Ba5V5O14 [C2/m]
functional: r²SCAN+U
elastic constant (C46): -9.5 GPa